First-principles data

r2SCAN meta-GGA run on molybdenum (space group Im-3m, no. 229), cleavage through a sheet of Sn on Mo sites in the (100) plane, Sn coverage 2.52 atoms nm⁻² or 1 per 4 primitive 1×1 cells, no net cell charge, cleavage through a 1.58 Å interlayer gap (remark: this method missed its lab check; r2SCAN probably overstates the clean faces' magnetism) finished: relaxed ΔW_sep per Sn atom (bulk-to-surface E_seg, negative if embrittling) = -2.92 eV, relative change in relaxed work of separation with respect to the pure crystal = -17.3 %
r2SCAN+rVV10//rev-vdW-DF2 run on reaction TiCpCl3* → TiCpCl2* + Cl* on Si-terminated C54-TiSi2(111) precovered with 3.3 (Cp) per nm², periodic surface cell of 1.82 square nanometres (remark: the same calculation in rev-vdW-DF2 missed its lab check on clean surfaces' barriers; only an estimate, as no saddle converged; the clean surface's cell may differ in width; it binds differently on the clean surface) finished: coverage-induced shift of the transition-state energy from its clean-surface value, both relative to the gas phase = 0.50 eV
DFT (PBEsol) run on isolated Bi adatom on Cu(110) (remark: the same calculation in r2SCAN+rVV10 missed its lab check on metal adatoms) finished: adatom binding energy relative to the free atom (negative = bound) = -4.073 eV
DFT (PBEsol) run on iridium (space group Fm-3m, no. 225), triangular 15-atom Ir island on the (111) surface, no reconstruction, monatomic height, on regular lattice sites, (6×6) surface cell, bounded by A-type steps with square microfacets finished: relaxation energy (unrelaxed minus relaxed) = 1.62 eV, average nearest-neighbor distance within the island = 2.631 angstrom, average vertical distance above the clean terrace plane = 2.13 angstrom